DFT results

LDA gives B2 VRu (Pm-3m) a density of states within about 0.2 eV of the Fermi energy of 1.539 states/eV per atom and an average band velocity magnitude at EF of 3.152 10⁵ m/s. PBE gives K₃TaBi₂O₉ (No. 123) (remark: doubtful) a density of states within about 0.4 eV of the Fermi energy of 0.186 states/eV per atom. revPBE+D3(BJ) gives CaAl2SnO6 (R32) a calculated min. direct gap of 1.342 eV. SevenNet-0 (machine-learned potential) gives TaCr₂MoN₄ (No. 25) (remark: without LO-TO splitting) a highest phonon wavenumber at q = 0 (without LO–TO splitting) of 557 cm^-1. HSE06@PBE predicts that InGa₅N₆ (No. 8) has a calculated VBM–CBM gap of 2.45 eV. PBE gives PtNiC (Fdd2) a maximum atom-resolved spin moment of 0.000 μB. PET-OMAD-S (machine-learned potential) gives Ta₃NbCN₃ (No. 8) a lowest zone-center optical phonon frequency (negative if imaginary) of 81.84 cm^-1. PBEsol gives ZrTi₂Pb₂Sn₂ (No. 69) (remark: doubtful: it includes the strain energy of another functional's geometry) an E_f of -0.04 eV per atom.